DFT results

We ran LAK with a full core hole on r2SCAN geometries on an O atom (neighbours In at 2.08 Å (which has 6 O), In at 2.12 Å (5 O), In at 2.22 Å (6 O)) in a-InGaZnO4 at a low density of 5.53 g/cm³ (defect-free, quenched sample 5, 1 eV broadening, energy scale calibrated to ZnO's measured peak) (remark: not checked against measurements; a learned potential made the glass) and found that its O K-edge absorption intensity at the top of peak 1 of 3 (as a cross section) is 1.12 Mb, its O K-edge absorption cross section at the 2nd of 3 peaks is 0.74 Mb and its O K-edge XAS peak height (absolute cross section, 3rd of 3 peaks) is 0.43 Mb.

When the aqueous cleavage of the Ge-S bond of Ge(OH)3-SGeH3 (a cluster model of sulfur-passivated germanium) by HF (3 further explicit waters, etchant at 1 mol/L, associative path) is calculated with r2SCAN-D4/SMD//B3LYP-D4 (remark: this method missed its lab check; no saddle was found, so a constrained structure stands in for it), the free energy of the third transition state (Ge-S bond breaking) with respect to the isolated reactants at 25 °C is 56.0 kJ/mol.

When I randomly substituted for Rh in Rh in Fm-3m (2.9 per 100 lattice sites) is calculated with LDA on PBEsol geometries, the Fermi-level DOS per atom is 1.2 states/(eV atom).

We ran HISS on the complex of Cl with a Ge dangling bond (three Ge neighbors) in the vicinity of the Ge(001)/GeO2 interface (1.5 Å into the Ge from interface 2) (remark: one site in one model; the site was built around H, so may be tight; a lower structure may be missing; not checked against measurements) and found that its passivation reaction energy referenced to molecular Cl2 (EF at Ge mid-gap, negative = exothermic) is -1.30 eV and its ΔE_rxn for passivation (HCl in, 1/2 H2 out, EF at Ge midgap, neg. = exothermic) is -0.28 eV.